First-principles data

extra Sb atom in porous organosilicate glass (SiCOH) with two methyl groups to three Si, charge +2, mean over cells' lowest sites by DFT (r2SCAN) (remark: this method missed its lab check; the glass is a bond-switching model) -> distance from Sb to its nearest atom 2.14 Å
Sb atom dissolved interstitially in amorphous Si₂N₂O, charge -1, mean over cells' lowest sites by DFT (r2SCAN) (remark: this method missed its lab check; a learned potential made the glass; the guest binds to a flaw of the glass in some cells) -> distance from Sb to its nearest atom 2.22 Å